- Zn(Me-amd) adsorbed on Ir(111), Me-amd: N,N'-dimethylacetamidinate: rev-vdW-DF2 (remark: some starts fell apart, so it may be short-lived) net Bader charge on the adsorbate 0.20 e, work function change on adsorption (one adsorbate per 1.03 nm²) -1.87 eV, highest harmonic wavenumber of the adsorbate 3084 cm-1
- CH2CCC adsorbed on the Ru(0001) surface: rev-vdW-DF2 net Bader charge on the adsorbate -0.91 e, work function change on adsorption (one adsorbate per 1.02 nm²) -0.24 eV, highest harmonic wavenumber of the adsorbate 3055 cm-1
- Ti(N(CH3)2) adsorbed on Si/Ti-terminated C54-TiSi2(131) (axes a < b < c): rev-vdW-DF2 net Bader charge on the adsorbate 0.58 e, work function change on adsorption (one adsorbate per 1.11 nm²) -0.77 eV, highest harmonic wavenumber of the adsorbate 2978 cm-1
- H2 on the Al-precovered (13.8 atoms nm⁻²), Al/Sc-terminated Al3Sc(111) surface, supercell area of 1.16 nm²: rev-vdW-DF2 net Bader charge on the adsorbate -0.02 e, work function change on adsorption -0.01 eV, highest harmonic wavenumber of the adsorbate 4269 cm-1
- Ta(NH2)I4 adsorbed on N-terminated ε-TaN(10-11): rev-vdW-DF2 (remark: some starts fell apart, so it may be short-lived) net Bader charge on the adsorbate -0.74 e, work function change on adsorption (one adsorbate per 1.12 nm²) 0.57 eV, highest harmonic wavenumber of the adsorbate 3376 cm-1
- CH(ads) on β-Mo2N(001) (Mo/N-term.): rev-vdW-DF2 net Bader charge on the adsorbate -1.00 e, work function change on adsorption (one adsorbate per 1.08 nm²) -0.05 eV, highest harmonic wavenumber of the adsorbate 2814 cm-1
- HBr adsorbed on bare GaN(10-10), coverage 1.01 per nm², intact: r2SCAN+rVV10 (remark: at best metastable, as a reacted form is lower in r2SCAN+rVV10) net Bader charge on the adsorbate 0.05 e, vacuum level shift on adsorption -0.60 eV
- H2O adsorbed on the clean m-WO3(001) surface, associative (non-dissociative) adsorption at 0.92 nm⁻²: r2SCAN+rVV10 net Bader charge on the adsorbate 0.06 e, vacuum level shift on adsorption -0.29 eV